Ag-doped (21-31) twin boundary in hcp Ru, solute concentration per unit boundary area: 1.07 nm⁻² by r2SCAN (remark: this method missed its lab check) → minimum segregation energy over all sites, relative to the most stable bulk Ru site (negative if bound) -0.95 eV